DFT results

Compound & Symmetry & Theory & Result \\
\hline
KClF6 & R-3, No. 148 & r²SCAN & mean on site force constant (K) 26 N/m; mean on site force constant (Cl) 580 N/m; mean on site force constant (F) 88 N/m \\
AlGeTe & R-3m, No. 166 & r2SCAN+rVV10 & mean on site force constant (Al) 143 N/m; mean on site force constant (Ge) 175 N/m; mean on site force constant (Te) 114 N/m \\
CaMnSbO6 & P-31c, No. 163 & r2SCAN+U & mean on site force constant (Ca) 93 N/m; mean on site force constant (Mn) 333 N/m; mean on site force constant (Sb) 376 N/m; mean on site force constant (O) 200 N/m \\
Hf-Au compound HfAu3 & Pmmn, No. 59 & r²SCAN & mean on site force constant (Hf) 128 N/m; mean on site force constant (Au) 111 N/m \\